First-principles data

Crystal & Space group & Method & E_mix (ref. ZrSiS and ZrSiSe, both P4/nmm) [meV atom⁻¹] \\
\hline
Zr4Si4SeS3 & I4mm & SCAN+rVV10 & 9.894 \\